DFT results

low-density amorphous structure of InGaZnO4 at 5.24 grams per cubic centimetre, O atom (bonded to 2 In, 1 Ga and 1 Zn at 1.86 to 2.53 Å), non-defective cell, melt-quench realization 3 by LAK on r2SCAN geometries (remark: such values missed their lab check; a learned potential made the glass) → ¹⁷O quadrupole coupling constant (C_Q) -3.43 MHz